First-principles data

LDA predicts that wurtzite-type GaN with magnesium substituted on 33.3% and niobium on 16.7% of the cation sites (zero external stress, random alloy modelled by one Ga24Mg16Nb8N48 SQS, no domain walls) (remark: not checked against measurements) has an elastic tensor component C11 of 259 GPa, an elastic tensor component C12 of 125 GPa, an elastic tensor component C13 of 104 GPa, an elastic tensor component C33 of 191 GPa and an elastic tensor component C44 of 70 GPa.
PBEsol gives the polar Pca2₁ phase of ZrO2 with 6.25 cat.% Sc and compensating vacancies on 1.56% of O sites (single-domain (001) epitaxial film at -2% in-plane biaxial strain, single Zr30Sc2O63 SQS, 1 ∥ long axis, 3 ∥ polarization defined relative to the fluorite phase) (remark: not checked against measurements) an elastic tensor component C11 of 411 GPa, an elastic tensor component C22 of 376 GPa, an elastic tensor component C33 of 398 GPa, an elastic tensor component C23 of 146 GPa, an elastic tensor component C13 of 135 GPa and an elastic tensor component C12 of 192 GPa.
r²SCAN+rVV10 gives polar orthorhombic (Pca21) ZrO2 with Ba on 3.12% of the cation sites and Nb on 6.25% of the cation sites (stress-free, one quasi-random Zr29Nb2BaO64 cell, single domain, axis 1 the long one and 3 along the polarization as counted from fluorite) (remark: not checked against measurements) an elastic tensor component C11 of 337 GPa, an elastic tensor component C22 of 362 GPa, an elastic tensor component C33 of 338 GPa, an elastic tensor component C23 of 119 GPa, an elastic tensor component C13 of 96 GPa and an elastic tensor component C12 of 133 GPa.
HSE06 predicts that the polar Pca2₁ phase of Hf0.5Zr0.5O2 with 18.8 cat.% Gd and compensating vacancies on 4.69% of O sites (stress-free, one Hf13Zr13Gd6O61 SQS, monodomain, 1 = long axis, 3 = polarization direction with fluorite as the nonpolar reference) (remark: not checked against measurements; the polar phase is strongly distorted; a more distorted form of the stress-free polar phase is lower) has an elastic tensor component C11 of 311 GPa, an elastic tensor component C22 of 370 GPa, an elastic tensor component C33 of 366 GPa, an elastic tensor component C23 of 129 GPa, an elastic tensor component C13 of 100 GPa and an elastic tensor component C12 of 125 GPa.